DFT results

We ran DD-RSH-CAM on a Re(Al) center in YAl3N4 (space group Cm, #8) (ordered alloy, Wyckoff position 2a, coordinated by 4 N at an average distance of 1.96 Å) and found that its nearest-neighbor Re-N distance (charge state 0) is 1.92 Å, its displacement of Re from the lattice site in charge state 0 is 0.54 Å, its nearest-neighbor Re-N distance (charge state -1) is 1.91 Å, its displacement of Re from the lattice site in charge state -1 is 0.62 Å, its nearest-neighbor Re-N distance (charge state -2) is 2.02 Å and its displacement of Re from the lattice site in charge state -2 is 0.69 Å. When a Re(Si) center in α-trisilicon tetranitride (at the 6c position, 4 × N at ⟨d⟩ = 1.74 Å) is calculated with DD-RSH-CAM, the nearest-neighbor Re-N distance (charge state -4) is 1.79 Å, the displacement of Re from the lattice site in charge state -4 is 1.03 Å and the displacement of Re from the lattice site in charge state -5 is 0.92 Å.